First-principles data

Fe2Pd3Ni3 in Pm ((001) plane strained biaxially by +0.75%) was studied in TASK, where its density of states within about 0.2 eV of the Fermi energy equals 0.905 states/eV per atom, its spin polarization near EF equals -71.86 % and its maximum site-projected spin moment equals 3.162 Bohr magnetons.

Ru2CoAgAl6 in Amm2 was studied in DFT (LDA), where its density of states within about 0.2 eV of the Fermi energy equals 0.364 states/eV per atom.

Within DFT-PBEsol, Ti2Bi in I4/mmm (8 GPa) is found to have a density of states within about 0.2 eV of the Fermi energy of 1.063 states/eV per atom.

Within DFT (LDA), HfTi2Al2N5 in R-3m is found to have a density of states within about 0.2 eV of the Fermi energy of 0.259 states/eV per atom.

Within DFT-PBEsol, VMnFeIn in F-43m (same cell size and shape as VMnFeAl) is found to have a density of states within about 0.2 eV of the Fermi energy of 0.676 states/eV per atom, an average Fermi velocity of 1.996 10⁵ m/s, a spin polarization near EF of -74.03 % and a maximum site-projected spin moment of 0.751 Bohr magnetons.

Within DFT (LDA), SnZn4Se5 in I4/mmm is found to have a density of states within about 0.2 eV of the Fermi energy of 0.188 states/eV per atom.

PdCoNi2Ge2 in P-6m2 was studied in MS-B86bl, where its density of states within about 0.2 eV of the Fermi energy equals 0.703 states/eV per atom.

Within DFT (LDA), Pt5Au in P-62m (same cell size and shape as Pt5Cu) is found to have a density of states within about 0.2 eV of the Fermi energy of 1.603 states/eV per atom.

Ir3Pd in Pmmn was studied in HSEsol, where its density of states within about 0.2 eV of the Fermi energy equals 1.005 states/eV per atom.

RbHgCO3F in P-6m2 was studied in DFT-PBEsol, where its density of states within about 0.2 eV of the Fermi energy equals 0.296 states/eV per atom.

Zr3MoC4 in I4/mmm was studied in DFT-PBEsol, where its density of states within about 0.2 eV of the Fermi energy equals 0.357 states/eV per atom, its Voigt–Reuss–Hill shear modulus equals 185.7 GPa, its polycrystalline Young's modulus (Hill) equals 450.9 GPa, its C11 equals 566.8 GPa, its C12 equals 114.0 GPa and its C13 equals 110.1 GPa.

MnAl6Sn2 in P-62m was studied in DFT (LDA), where its density of states within about 0.2 eV of the Fermi energy equals 0.325 states/eV per atom, its spin polarization near EF equals -4.92 %, its maximum site-projected spin moment equals 0.503 Bohr magnetons, its magneto-crystalline anisotropy energy per atom (positive values indicate an easy axis) equals 0.001 meV per atom, its magnetocrystalline anisotropy energy density (positive for an easy axis) equals 0.012 MJ/m³ and its local orbital moment on the most magnetic species equals 0.003 Bohr magnetons.

AuVS2 in R-3m was studied in revTPSS, where its density of states within about 0.2 eV of the Fermi energy equals 0.466 states/eV per atom and its average Fermi velocity equals 3.663 10⁵ m/s.

Mn2AlInN in P4/mmm was studied in DFT-PBEsol, where its density of states within about 0.2 eV of the Fermi energy equals 0.626 states/eV per atom, its spin polarization near EF equals -26.75 %, its maximum site-projected spin moment equals 2.629 Bohr magnetons, its magneto-crystalline anisotropy energy per atom (positive values indicate an easy axis) equals 0.246 meV per atom, its magnetocrystalline anisotropy energy density (positive for an easy axis) equals 3.106 MJ/m³ and its local orbital moment on the most magnetic species equals 0.016 Bohr magnetons.

CSi4 in Imm2 ((001) plane strained biaxially by +3%) was studied in DFT-r2SCAN (remark: doubtful: the k-mesh, or the interpolation on it, may be too coarse), where its density of states within about 0.2 eV of the Fermi energy equals 0.036 states/eV per atom.

Lu5Ru4In in P4/mmm was studied in r2SCAN+SOC, where its density of states within about 0.2 eV of the Fermi energy equals 0.596 states/eV per atom.